W3V2 (C2/m), +2.4% uniaxial strain along [001]; DFT-PBE; density of states within about 0.2 eV of the Fermi level 0.601 states/eV per atom
SnInCu6 (P4/mmm), -0.5% biaxial strain in the (001) plane; PBE+D3(BJ); density of states within about 0.2 eV of the Fermi level 0.289 states/eV per atom; mean in-plane stress, positive in tension -0.862 GPa
Cu2AuCl3 (P-3m1); DFT-PBE (remark: doubtful); density of states within about 0.2 eV of the Fermi level 0.203 states/eV per atom
Mo3W2Nb (Cmm2), +3% biaxial strain in the (010) plane; DFT-r2SCAN; density of states within about 0.2 eV of the Fermi level 0.489 states/eV per atom; energy relative to the unstrained cell 36.56 meV/atom; mean in-plane stress, positive in tension 11.44 GPa
La2SbO2 (I4/mmm), on the lattice of La2BiO2; WC; density of states within about 0.2 eV of the Fermi level 0.177 states/eV per atom
Sn3Mg (Cmmm); PBE+D3(BJ) (remark: doubtful: the k-mesh, or the interpolation on it, may be too coarse); density of states within about 0.2 eV of the Fermi level 0.505 states/eV per atom; mean Fermi velocity 9.004 10⁵ m/s
AlCr2As (P2_1), -1.5% biaxial strain in the (100) plane; rSCAN (remark: doubtful); density of states within about 0.2 eV of the Fermi level 0.571 states/eV per atom; spin polarisation near the Fermi level 8.99 %; largest spin moment on one atom 2.216 μB
In2CaSi2 (P4mm), +1% biaxial strain in the (001) plane; AM05 (remark: doubtful); density of states within about 0.2 eV of the Fermi level 0.181 states/eV per atom